Formula	Symmetry	Method	Remark	Energy of mixing from Si3N4 and Ge3N4 in the I-43d structure [meV/atom]
SiGe2N4	I-42d	r2SCAN+D3(BJ)	doubtful: it includes the strain energy of another functional's geometry	-4.069